In₂SiSeS₂ (space group C2/m) by r2SCAN+rVV10 => formation energy per atom -0.5 eV atom⁻¹
strontium palladium phosphide SrPd₂P₄ (space group Fddd) by r²SCAN => second-order elastic constant C11 158 GPa, second-order elastic constant C12 69.6 GPa, second-order elastic constant C13 73.7 GPa, second-order elastic constant C22 157 GPa, second-order elastic constant C23 80.0 GPa, second-order elastic constant C33 159 GPa
NbNi3 (space group Pmmn) by r²SCAN => product of resistivity and electron mean free path along the least favourable axis 22.7 ×10⁻¹⁶ Ω m²
lead gallium sulfide PbGa₂S₄ (space group Fddd) by r²SCAN => m*_DOS (electrons) 2.1 m₀, conduction-band effective DOS at 300 K 7.6e+19 per cm³, energy separation between the two lowest conduction bands 0.00 eV, hole effective mass 1.1 m₀, density of states effective mass of holes 1.7 m₀, 300 K effective density of valence-band states N_V 5.8e+19 per cm³
Ca₂GeO₄ (space group P2₁/c) by r2SCAN with spin–orbit coupling => valence-band spin splitting Δ_v 0.00 meV, valence-band spin-splitting strength α_v 0.00 eV Å, CB spin splitting 0.00 meV, CB spin-splitting coefficient α 0.00 eV Å
clinopyroxene MgGeO₃ (space group C2/c) by r²SCAN => m_e* 0.39 m₀
C3H5BrN2O (space group P21/c) by r2SCAN+rVV10 => unsigned quadrupole coupling constant (QCC) of Br 71.0 MHz, highest nuclear quadrupole resonance frequency of bromine 36.3 MHz
ScHO (space group F4̄3m) by r2SCAN with spin–orbit coupling => valence-band spin splitting Δ_v 0.00 meV, CB spin splitting 0.00 meV
barium lead chloride Ba₃Pb₂Cl₁₀ (space group R3̄m) by r2SCAN+rVV10 => m_h* (ab plane) 2.1 m₀
copper technetium chloride Cu₂TcCl₆ (space group R3̄) by r2SCAN+rVV10 => m_e* 3.40 m₀
Rh₆Sn₃B₂Bi₂ (space group P6̄2m) by r²SCAN => imaginary part of the dielectric constant due to interband transitions at 0.5 eV 113, imaginary part of the dielectric constant due to interband transitions at 0.75 eV 56, imaginary part of the dielectric constant due to interband transitions at 1 eV 38, imaginary part of the dielectric constant due to interband transitions at 1.25 eV 31, imaginary part of the dielectric constant due to interband transitions at 1.5 eV 24, imaginary part of the dielectric constant due to interband transitions at 2 eV 16
Sc-Mg-Au-Ga compound Sc₂MgAu₄Ga (space group R3̄m) by r²SCAN => formation energy per atom -0.7 eV atom⁻¹
HfMoGa (space group Imma) by r²SCAN => modulus of elasticity in shear 86.7 GPa, elastic modulus (E) 222 GPa, Poisson's ratio 0.28, mass per unit volume 11.1 g/cm3, inverse volume compressibility 170 GPa, universal anisotropy factor A_U 0.19
NaAg3S2 (space group Fd-3m) by r²SCAN => S-site V_zz 2.40 ×10²¹ V/m², S-site field-gradient asymmetry parameter 0.00, unsigned quadrupole coupling constant (QCC) of S 4.03 MHz, highest nuclear quadrupole resonance frequency of sulfur 2.02 MHz
Y-Sc-Ir-Cu compound YScIrCu (space group F4̄3m) by r²SCAN => modulus of elasticity in shear 37.8 GPa, elastic modulus (E) 102 GPa, Poisson's ratio 0.36, mass per unit volume 8.73 g/cm3, inverse volume compressibility 118 GPa, universal anisotropy factor A_U 0.01
Cs₂SnI₅Cl (space group I4mm) by r2SCAN+rVV10 => calculated E_g^dir 0.48 eV, calculated E_g (with SOC) 0.38 eV